{"formula": "a-InGaZnO4", "case": "Ga atom (bonded to 4 O; 3.42 Å from the defect) at an O vacancy (charge +2; the missing O was bonded to 3 In and 1 Ga; nearest metals In at 2.2 Å, Ga at 2.4 Å, In at 2.4 Å, In at 2.6 Å and Ga at 3.4 Å)", "xc": "r²SCAN", "remark": "not checked against measurements; a learned potential made the glass; without the cell's charged background, about 0.2 eV higher per unit of positive charge; with the core hole its sign may differ", "initial-state Ga 1s binding-energy shift (relative to its element's mean in the defect-free film) [eV]": -0.18, "initial-state Ga 1s binding-energy shift (relative to the same atom without the defect) [eV]": -0.27}